First-principles data

At the r2SCAN level, Mo diffusion along the (21-31) twin boundary in hcp Ru (remark: this method missed its lab check) shows a segregation energy from its most stable site in bulk Ru (negative if bound) of -0.32 eV.
At the LDA on r²SCAN+rVV10 geometries level, the Ru/o-HfO2/Ru stack in short circuit ((111)-oriented Pca2_1 film, (0001)-oriented metal) (6 cation planes thick, hcp Ru strained to fit the film, abrupt single-domain model, polarization counted from cubic fluorite, with 1 O added for each outermost cation at its top interface, polarized away from the top interface) (remark: not checked against measurements; includes any change in the interface's reconstruction) shows an energy change from the stoichiometric interface (relative to O2 at 0 K, uncorrected) of -2.62 eV per O added.